Computed values

Crystal; Functional; Result
film of monoclinic Pt5Se4 (001) on tetragonal ZnSnP2 (110); r2SCAN+rVV10; "closest atomic contact across the interface 2.33 angstrom; interface dipole Δ 0.349 eV"
film of cubic Pt (111) on InSe (0001) [P-6m2]; r2SCAN+rVV10; "closest atomic contact across the interface 2.54 angstrom; interface dipole Δ 1.08 eV"
Pm-3m FeRh(100) on P63/mmc SrAgP(10-10); r2SCAN+rVV10; "closest atomic contact across the interface 2.31 angstrom; interface dipole Δ -0.0737 eV"
film of cubic Ca (110) on tetragonal InGaP2 (112) [zincblende (110)]; r2SCAN+rVV10; "closest atomic contact across the interface 2.77 angstrom; interface dipole Δ -1.50 eV"
film of cubic TiRu (110) on cubic InP (110); r2SCAN+rVV10; "closest atomic contact across the interface 2.49 angstrom; interface dipole Δ 0.576 eV"
film of orthorhombic Cu2SnTe3 (121) on orthorhombic ScAlN2 (100) [wurtzite (11-20)]; r2SCAN+rVV10; "closest atomic contact across the interface 2.12 angstrom; interface dipole Δ 2.63 eV"
film of hexagonal MoP (10-10) on monoclinic Ba3As14 (001); r2SCAN+rVV10; "closest atomic contact across the interface 2.33 angstrom; interface dipole Δ 0.682 eV"
film of rhombohedral Ni3S2 (01-12) on rhombohedral SrZrN2 (10-14), fit 2; r2SCAN+rVV10; "closest atomic contact across the interface 1.89 angstrom; interface dipole Δ 2.64 eV"
film of rhombohedral Ni3S2 (10-11) on tetragonal BaMoO4 (001); r2SCAN+rVV10; "closest atomic contact across the interface 2.03 angstrom; interface dipole Δ 0.744 eV"
film of orthorhombic MoP2 (111) on orthorhombic ScAlN2 (010) [wurtzite (10-10)]; r2SCAN+rVV10; "closest atomic contact across the interface 1.80 angstrom; interface dipole Δ 3.24 eV"
film of cubic Al (110) on cubic Na2Se (110), fit 3; r2SCAN+rVV10; "closest atomic contact across the interface 2.56 angstrom; interface dipole Δ 1.52 eV"
film of orthorhombic Sc2Te3 (001) on cubic Cu2O (110); r2SCAN+rVV10; closest atomic contact across the interface 2.00 angstrom